formula & space group & system & method & remark & result \\
\hline
Cu₂MgSiS₄ & I-42m & (103) facet, top layer Cu, then S, from the bulk band edges & r²SCAN & - & conduction band minimum below the vacuum level 3.18 eV \\
LaTiGe3 & P63/mmc & (0001) surface, ending in Ti over LaGe3 and, on the other side, ending in LaGe3 over Ti & r²SCAN & - & surface energy γ̄ (mean of top and bottom surfaces) 1.30 J/m²; average tensile surface stress (τ11 + τ22)/2 0.3 N/m \\
Rb₂AgAsS₄ & P-1 & (010) facet, top layer Rb, then S & r²SCAN+rVV10 & - & scalar surface stress ½ Tr f (positive if tensile) 0.1 N/m \\
Zr₃SiC & Cmcm & neutral C vacancy, C-rich regime & r²SCAN & - & unrelaxed defect formation energy 2.68 eV; ΔM_tot 0.0 μ_B \\
YₓBi₁₋ₓF₃ (x = 0.75) & Pnma & random-alloy phase & HSE & - & calculated energy gap 7.17 eV \\
Mg₂Cd₂TeSe₃ & C2 & Cd on the Mg site, Δμ at the growth limit of lowest defect ΔHf & r²SCAN+rVV10 with HSE06 band edges & Its formation energy is below zero at every Fermi level, so either the crystal takes up this defect in bulk, or a competing phase that would limit it isn't listed & energy of formation for net charge 0 with the electron chemical potential at the VBM -0.12 eV \\
BaSF & C2/m & S vacancy, Δμ at the growth limit of lowest defect ΔHf & r²SCAN with HSE06 band edges & further charges may be stable & defect formation energy E^f for a mid-gap Fermi level 0.76 eV \\
BaAlNbO5 & C2/c & K on Ba's site, in the growth that favours it most & r²SCAN with HSE06 band edges & further charges may be stable & energy of formation for net charge +1 with the electron chemical potential at the VBM 1.50 eV; energy of formation for net charge 0 with the electron chemical potential at the VBM 1.41 eV; energy of formation for net charge -1 with the electron chemical potential at the VBM 2.59 eV \\
CaFe2As2 & I4/mmm & (001) surface, ending in half a plane of Ca over As & r²SCAN & - & scalar surface stress ½ Tr f (positive if tensile) -0.3 N/m \\
zinc-blende cadmium monosulfide & F-43m & Cd self-interstitial, Δμ at the growth limit of lowest defect ΔHf & r²SCAN with HSE06 band edges & further charges may be stable & energy of formation for net charge +2 with the electron chemical potential at the VBM -1.51 eV; energy of formation for net charge +1 with the electron chemical potential at the VBM 0.49 eV; energy of formation for net charge 0 with the electron chemical potential at the VBM 2.57 eV \\
lithium bisulfate (LiHSO₄) & P2₁/c & (010) facet, top layer Li (out of LiO), then O (out of LiO) and O & r²SCAN+rVV10 & - & displacement of surface lithium atoms away from the middle of the slab -0.99 Å \\
fluorite calcium difluoride & - & complex formed by a F self-interstitial and a F self-interstitial & PBE0 & the host may rearrange around F_i(+1) & association energy for Fᵢ× + Fᵢ• ⇌ (Fᵢ-Fᵢ)• (isolated defects minus complex) 0.40 eV \\
quartz (silicon(IV) oxide) & P3₂21 & H interstitial & HSE & - & total magnetic moment in charge state +1 0 μ_B; total magnetic moment in charge state -1 0 μ_B \\
cubic zinc telluride & - & complex formed by a Zn vacancy and a H interstitial & r²SCAN & v_Zn–H_i(-3) is lower with its parts further apart & metastable (-2/-3) triple acceptor level above the valence band 1.16 eV \\
PbCd₂Br₆ & C2/m & - & r²SCAN+rVV10 & - & IE (monolayer) 7.16 eV; electron affinity (EA) of a single layer 3.44 eV; layer thickness between outermost atomic planes 3.37 Å; centre-to-centre layer separation in the crystal 6.32 Å; nearest atom-pair distance across the interlayer gap 3.67 Å \\
AgCuInGaTe4 & I-4 & (101) surface, ending in Te over In, from the bulk band edges & HSE & - & E_vac − E_VBM 5.28 eV \\
CdBeS₂ & I-42d & Li-on-Be substitution, Δμ at the growth limit of lowest defect ΔHf & r²SCAN with HSE06 band edges & - & energy of formation for net charge +1 with the electron chemical potential at the VBM 1.12 eV; energy of formation for net charge 0 with the electron chemical potential at the VBM 1.28 eV; energy of formation for net charge -1 with the electron chemical potential at the VBM 1.87 eV \\
aluminium cyclohexaphosphate (AlP₃O₉) & - & (010) facet, top layer O, then PO₃ & r²SCAN & - & filled surface-state position with respect to the VB maximum 0.88 eV; scalar surface stress ½ Tr f (positive if tensile) 1.1 N/m \\
C₁₂H₁₂BIN₈Pb & P-1 & (010) facet, top layer I, then N & r²SCAN+rVV10 & - & displacement of surface iodine atoms away from the middle of the slab -0.63 Å \\
diamond cubic Si & Fd-3m & In on Si's site next to interstitial Si & r²SCAN & at or just beyond a band edge in HSE06 & (0/-1) acceptor level above the valence band 0.88 eV \\
SnGe3Te4 & Pmn21 & (110) surface, ending in half a plane of Te over Ge & r²SCAN+rVV10 & - & surface energy σ 0.36 J/m² \\
gallium orthovanadate (GaVO₄) & C2/m & O self-interstitial & r²SCAN with HSE06 band edges & - & (+2/+1) double donor level above the valence band 0.98 eV; (+2/+1) double donor level below the conduction band 2.73 eV; (+1/0) donor level above the valence band 1.60 eV; (+1/0) donor level below the conduction band 2.11 eV; (0/-2) transition level above the valence band 1.95 eV; (0/-2) transition level below the conduction band 1.76 eV \\
CuInGeSe₄ & I-4 & Cu on the In site, Δμ at the growth limit of lowest defect ΔHf & r²SCAN+rVV10 with HSE06 band edges & further charges may be stable & energy of formation for net charge -1 with the electron chemical potential at the VBM 1.40 eV; energy of formation for net charge -2 with the electron chemical potential at the VBM 2.53 eV; energy of formation for net charge -3 with the electron chemical potential at the VBM 4.97 eV; energy of formation for net charge -4 with the electron chemical potential at the VBM 6.74 eV \\
sphalerite-type cadmium(II) telluride & - & complex formed by a H interstitial and a H interstitial & HSE & - & association energy for Hᵢ′ + Hᵢ• ⇌ (Hᵢ-Hᵢ)× (isolated defects minus complex) 2.67 eV \\